Calculated properties

Q: What does hybrid DFT (HSE06) give for Be(C)-S(C) in C (Fd-3m) (charge -1, spin 1/2, about Cs symmetry, nucleus: S with 3 C at 1.70 to 1.78 Å and 1 Be at 1.76 Å, part of the defect and with the most spin) (remark: the isotropic part lacks core polarization)?
A: The principal ³³S hyperfine value (smallest in size) is -4.46 MHz, the principal ³³S hyperfine value (middle in size) is -7.46 MHz and the principal ³³S hyperfine value (largest in size) is 71.9 MHz.

Q: What does hybrid DFT (HSE06) give for Al on Ge's site next to S on Ge's site in diamond-cubic Ge (Fd-3m) (at the measured lattice, charge 0, spin 1/2, about C3v symmetry, nucleus: S with 1 Al at 2.41 Å and 3 Ge at 2.51 to 2.52 Å, part of the defect, 2.51 Å from the atom with the most spin) (remark: the cell is far too small for this state; sensitive to the k-mesh; the isotropic part lacks core polarization)?
A: The principal ³³S hyperfine value (smallest in size) is 268 MHz, the principal ³³S hyperfine value (middle in size) is 268 MHz and the principal ³³S hyperfine value (largest in size) is 283 MHz.

Q: What does hybrid DFT (HSE06) give for Li on Al's site next to S on N's site in wurtzite AlN (P63mc) (charge +2, spin 3/2, about C3v symmetry, nucleus: S with 3 Al at 2.27 Å and 1 Li at 2.30 Å, part of the defect, 2.98 Å from the atom with the most spin) (remark: the ground state is unsure; the isotropic part lacks core polarization)?
A: The principal ³³S hyperfine value (smallest in size) is 22.5 MHz, the principal ³³S hyperfine value (middle in size) is 22.5 MHz and the principal ³³S hyperfine value (largest in size) is 31.3 MHz.